{"compound": "cubic tricobalt tetrasulfide (Co₃S₄)", "space_group": "Fd3̄m, no. 227", "method": "BLYP", "remark": "in its own antiferromagnetic order", "magnetic moment [μB/atom]": 0.00}
{"compound": "hexagonal thallium (Tl)", "space_group": "P6₃/mmc, no. 194", "method": "PBEsol", "lattice constant a [Å]": 3.464, "lattice constant c [Å]": 5.500, "measured": "a = 3.456, c = 5.531 Å (alpha, hcp, 293 K)"}